IrLaGe [P63/mmc], (11-20) surface, film thickness 6.4 Å by DFT-PBEsol => work function φ 3.6 eV
Zn6Ti [R-3m], (0001) surface, film thickness 20.7 Å by BEEF-vdW => work function φ 4.1 eV
InCu3Se4 [I-42m], (100) surface, film thickness 14.0 Å by HISS => work function φ 5.6 eV
L12 Cu3Pt, (111) surface, film thickness 10.6 Å by DFT-PBEsol => work function φ 5.2 eV
MnCr2V [I4/mmm], (100) surface, film thickness 8.0 Å by r²SCAN-L => work function φ 4.8 eV
AlIn2NiIr2Ti3, (010) thin film, thickness ≈ 13 Å, indices referred to the ordered cell, Mg substituted for the outermost In by DFT (LDA) => work function φ 3.7 eV
In8Sr [I4/mmm], (100) surface, film thickness 9.8 Å by DFT-r2SCAN (remark: doubtful: the cells may differ in a second way, such as a distortion that only some of them made, so their differences needn't come from the stated change) => work function φ 3.9 eV
Fe3Ni4 [Immm], (010) surface, 8.8 Å film by DFT-PBEsol => work function φ 4.8 eV